Simulation summary

Q: What does GGA-PBEsol give for rhombohedral lanthanum iron oxide in R-3c?
A: The magnetization M is 0.58 Bohr magnetons per atom.
Experimentally, LaFeO3 (orthorhombic perovskite, Pnma) has a saturation moment per atom of 0.0088 μB (single crystal, in a saturating field, weak ferromagnetic moment of canted antiferromagnet, bulk).

Task: estimate the HISS result for the Li(Pt) defect in α-diplatinum silicide (1/32 substitution).
Answer: near-Fermi-level density of states (DOS, window half-width ≈ 0.4 eV) 0.215 states/eV per atom

Q: What does r²SCAN give for the Ga(Si) defect (site 2 of 2) in Pt5Ti5Ge3Si2 in Cm (1/6 substitution)?
A: The lattice parameter a is 7.252 Å, the b is 4.190 Å, the lattice constant c is 17.27 Å, the average of the 4 shortest interatomic distances from the doping site is 2.609 Å and the ΔV/V (per-atom volumes) is 0.397 %.

Q: What does GGA-PBEsol give for In2Ag5Au in Pbam?
A: The near-Fermi-level density of states (DOS, window half-width ≈ 0.4 eV) is 0.284 states/eV per atom.

Task: estimate the HSE result for the LaMg4Ca3 (110) surface in P4/mmm (5.5 Å slab) (remark: doubtful).
Answer: near-Fermi-level density of states (DOS, window half-width ≈ 0.2 eV) 0.655 states/eV per atom

Q: What does LDA give for Sn substituting for Ge in Sr2AlGeAs in P-1 (1 in 6) (remark: doubtful: it includes the strain energy of another functional's geometry)?
A: The substitutional energy is -0.09 eV.

Task: estimate the r²SCAN result for RhTa4Zr4 in I4/mmm.
Answer: mass density 11.43 g/cm3, mean nearest-neighbour (NN) spacing 2.855 Å, average distance between Zr and its 14 nearest neighbours 3.155 Å and average distance between Ta and its 14 nearest neighbours 3.099 Å

Q: What does r²SCAN give for the Ga3MnCa3Ge2 (10-10) surface in P-62m (6.0 Å slab)?
A: The magnetization M is 0.44 Bohr magnetons per atom.

Task: estimate the r²SCAN+D3(BJ) result for a neutral O vacancy in TaOCl2Br in C2/m (30-atom cell).
Answer: calculated largest spacing between adjacent energy levels near the Fermi level 1.683 eV and calculated gap between the highest occupied and lowest unoccupied levels 0.476 eV

Q: What does HSE give for the AgPt5Mg6 (001) surface in P2/m (13.7 Å slab)?
A: The near-Fermi-level density of states (DOS, window half-width ≈ 0.2 eV) is 0.236 states/eV per atom.

Q: What does GGA-PBEsol give for the S(F) defect (2-fold site) in Tl4LiF5 in I4/m (1/15 substitution)?
A: The substitutional energy is 4.96 eV.

Q: What does r²SCAN+SOC give for the AlNb2Ta (110) surface in P4/mmm (7.2 Å slab)?
A: The near-Fermi-level density of states (DOS, window half-width ≈ 0.2 eV) is 1.092 states/eV per atom.

Task: estimate the HSE result for In substituting for Al (site 3 of 5) in TiAl3 in I4/mmm (4.17% In).
Answer: near-Fermi-level density of states (DOS, window half-width ≈ 0.4 eV) 0.292 states/eV per atom

Task: estimate the r²SCAN result for the Pb(In) defect in InHf3N in Cmcm (1/6 substitution).
Answer: substitutional energy 0.47 eV

Q: What does vdW-DF2 give for the CoNdSb2 (100) surface in P4/nmm (4.3 Å slab)?
A: The near-Fermi-level density of states (DOS, window half-width ≈ 0.2 eV) is 1.150 states/eV per atom and the max. atomic spin moment m_s is 3.032 Bohr magnetons.

Q: What does GGA-PBEsol give for the Pd2PuSi2 (100) surface in I4/mmm (8.1 Å slab) (remark: not the ground state)?
A: The specific surface energy is 1.72 J/m2.

Task: estimate the r²SCAN result for Ir3TiLa2Si4 in P-4m2.
Answer: near-Fermi-level density of states (DOS, window half-width ≈ 0.4 eV) 0.611 states/eV per atom

Q: What does optB88-vdW give for a nanosheet of SnHf2S6 in P-31m (1-layer)?
A: The effective mass of electrons is 0.38 m_e.

Q: What does r²SCAN+rVV10 give for the Sn2SrBa2Sb4 (010) surface in C2/m (8.0 Å slab)?
A: The specific surface energy is 0.57 J/m2.

Q: What does r²SCAN give for the Pb(Ag) defect in AgPt3La4 in Pmm2 (1/4 substitution)?
A: The lattice parameter a is 4.030 Å, the b is 4.645 Å, the lattice constant c is 11.28 Å, the average of the 9 shortest interatomic distances from the doping site is 3.227 Å and the ΔV/V (per-atom volumes) is 1.256 %.

Q: What does HISS give for the PtCo2 (110) surface in I4/mmm (3.7 Å slab)?
A: The magnetization M is 1.61 Bohr magnetons per atom.

Task: estimate the HSE result for the Zn4AgNi (100) surface in C2/m (8.6 Å slab) (remark: doubtful).
Answer: near-Fermi-level density of states (DOS, window half-width ≈ 0.2 eV) 0.255 states/eV per atom

Q: What does TASK give for Ti3NbO8 in C2/m?
A: The near-Fermi-level density of states (DOS, window half-width ≈ 0.4 eV) is 0.498 states/eV per atom.

Task: estimate the HSE06+D3(BJ) result for PtZrSe2Te2 in P3m1.
Answer: near-Fermi-level density of states (DOS, window half-width ≈ 0.4 eV) 0.147 states/eV per atom

Q: What does DD-r²SCANH give for C substituting for N (site 2 of 4) in In2GaAl3N6 in R3 (1 in 24) (remark: doubtful)?
A: The calculated largest spacing between adjacent energy levels near the Fermi level is 1.657 eV.

Q: What does HSE give for Sr5N2Se2 in C2/m?
A: The shortest interatomic distance is 2.481 Å.

Task: estimate the r²SCAN result for the (111) surface of VCr in Fd-3m (10.0 Å film).
Answer: calculated E_gap 0.00 eV

Q: What does PET-OMat-S (machine-learned potential) give for AlTaN2 in P3m1?
A: The bulk modulus B is 217 GPa.

Q: What does HSE give for the ZnNiIrSr (11-20) surface in R3m (6.3 Å slab)?
A: The work function is 3.53 eV.

Task: estimate the LDA result for the Si(Al) defect in Al2Pt3Sr in P6/mmm (25% Si substitution) (remark: doubtful).
Answer: near-Fermi-level density of states (DOS, window half-width ≈ 0.4 eV) 0.297 states/eV per atom

Task: estimate the HSE result for the S(Se) defect (site 1 of 4) in Ga2Zn3Se6 in R3 (1/18 substitution) (remark: doubtful: it includes the strain energy of another functional's geometry).
Answer: substitutional energy -0.13 eV

Task: estimate the r²SCAN result for a (010) surface slab of Pd3Te2 (~11 Å thick, outermost Te replaced by S) (remark: doubtful).
Answer: near-Fermi-level density of states (DOS, window half-width ≈ 0.2 eV) 0.487 states/eV per atom